Simulation summary

4H-silicon carbide (No. 186), defect pair of a boron substitutional on carbon and fluorine at an interstitial site (B_C–Fᵢ), 4H polytype, charge +1, spin 1/2, on the quasi-cubic site of C, about Cs symmetry, nucleus: C with 4 Si at 1.89 to 1.90 Å, 3.05 Å from the atom with the most spin, mean of 2 alike
functional: hybrid DFT (HSE06)
principal ¹³C hyperfine value (smallest in size): 7.21 MHz
principal ¹³C hyperfine value (middle in size): 7.43 MHz
principal ¹³C hyperfine value (largest in size): 22.8 MHz
core-polarization part of the isotropic ¹³C hyperfine coupling: -5.60 MHz

β-gallium(III) oxide (No. 12), defect pair of a carbon substitutional on oxygen and the oxygen vacancy (C_O–V_O), charge +1, spin 1/2, on the O site with 3 Ga at a mean 1.91 Å and the O site with 4 Ga at a mean 2.01 Å, about Cs symmetry, nucleus: C with 3 Ga at 1.91 to 1.94 Å, part of the defect and with the most spin
functional: hybrid DFT (HSE06)
remark: this charge is never the stable one
principal ¹³C hyperfine value (smallest in size): 46.3 MHz
principal ¹³C hyperfine value (middle in size): 46.9 MHz
principal ¹³C hyperfine value (largest in size): 253 MHz
core-polarization part of the isotropic ¹³C hyperfine coupling: -80.7 MHz

C (Fd-3m), Cl on C's site, charge -1, spin 1, about C2v symmetry, nucleus: C with 4 C at 1.53 to 1.56 Å, 2.56 Å from the atom with the most spin, mean of 4 alike
functional: hybrid DFT (HSE06)
principal ¹³C hyperfine value (smallest in size): 7.85 MHz
principal ¹³C hyperfine value (middle in size): 8.11 MHz
principal ¹³C hyperfine value (largest in size): 10.0 MHz
core-polarization part of the isotropic ¹³C hyperfine coupling: -0.36 MHz

silicon-I, defect pair of a carbon substitutional and fluorine at an interstitial site (C_Si–Fᵢ), charge 0, spin 1/2, about Cs symmetry, nucleus: C with 4 Si at 1.95 to 2.01 Å, part of the defect, 1.95 Å from the atom with the most spin
functional: hybrid DFT (HSE06)
remark: this charge is never the stable one; probably depends on the cell's size
principal ¹³C hyperfine value (smallest in size): 85.7 MHz
principal ¹³C hyperfine value (middle in size): 86.4 MHz
principal ¹³C hyperfine value (largest in size): 88.0 MHz
core-polarization part of the isotropic ¹³C hyperfine coupling: 1.69 MHz

quartz (silica) (No. 154), defect pair of a carbon substitutional on silicon and a fluorine substitutional on oxygen (C_Si–F_O), charge 0, spin 1/2, about C1 symmetry, nucleus: C with 3 O at 1.34 to 1.37 Å, part of the defect and with the most spin
functional: hybrid DFT (HSE06)
principal ¹³C hyperfine value (smallest in size): 391 MHz
principal ¹³C hyperfine value (middle in size): 392 MHz
principal ¹³C hyperfine value (largest in size): 604 MHz
core-polarization part of the isotropic ¹³C hyperfine coupling: -71.8 MHz

monoclinic hafnia (No. 14), defect pair of a carbon substitutional on oxygen and a carbon substitutional on oxygen (C_O–C_O), charge +1, spin 1/2, on the O site with 3 Hf at a mean 2.08 Å and the O site with 3 Hf at a mean 2.08 Å, about C1 symmetry, nucleus: C with 1 C at 1.30 Å and 3 Hf at 2.22 to 2.67 Å, part of the defect, 1.3 Å from the atom with the most spin
functional: hybrid DFT (HSE06)
principal ¹³C hyperfine value (smallest in size): -15.9 MHz
principal ¹³C hyperfine value (middle in size): -18.9 MHz
principal ¹³C hyperfine value (largest in size): 55.6 MHz
core-polarization part of the isotropic ¹³C hyperfine coupling: -25.3 MHz

beta-silicon nitride (No. 176), defect pair of an aluminum substitutional on silicon and a carbon substitutional on nitrogen (Al_Si–C_N), charge +1, spin 1/2, on the N site with 3 Si at a mean 1.73 Å, about C1 symmetry, nucleus: C with 1 N at 1.54 Å, 2 Si at 1.93 Å and 1 Al at 2.26 Å, part of the defect and with the most spin
functional: hybrid DFT (HSE06)
principal ¹³C hyperfine value (smallest in size): 7.35 MHz
principal ¹³C hyperfine value (middle in size): 9.70 MHz
principal ¹³C hyperfine value (largest in size): 188 MHz
core-polarization part of the isotropic ¹³C hyperfine coupling: -68.6 MHz